1. N_O-H complex near the a-SiO2/a-InGaZnO4 interface, 3.0 Å from interface 1 on the amorphous InGaZnO4 side: r2SCAN meta-GGA (remark: one site in one model; shallow levels aren't counted; the passivant doesn't stay bonded at the defect; includes a wider rearrangement of the stack; a more oxidized form may be more stable) stable charge state at the VBM of amorphous InGaZnO4 6 e, stable charge state at the CBM of amorphous InGaZnO4 0.00 e